DFT results

formula, theory, ΔE_f [eV atom⁻¹]
double perovskite NbLa2LiO6, HSE06 hybrid DFT, -3.17